Computed values

When the reaction GeH3C4H9(g) → GeH2C4H9* + H* (dissociative adsorption) at the two atoms of one dimer (bare Si and bare Si) on H-terminated Si(001)-2×1 (except at the reaction site) (calculated in a cell of 2.36 square nanometers) is calculated with r²SCAN+rVV10 (remark: not checked against measurements), the reactant adsorption energy (negative if bound) is -0.65 eV and the ΔE from reactants at infinite separation to product is -2.72 eV.
When the etch step (*O)2SiF2 + HF(g) → (*O)SiF3 + *OH (HF breaking the Si-O back bond, with a neighbouring group of the surface as the proton's relay) on α-quartz SiO2(0001) with 9.7 geminal silanols per nm² (1.44 nm² cell) is calculated with r²SCAN+rVV10 (remark: not checked against measurements), the adsorption energy before reaction (negative if bound) is -0.57 eV, the reaction energy ΔE$_{r}$ from the isolated reactants to the product is -0.07 eV and the energy change of reaction from isolated reactants to product, best site found is -0.45 eV.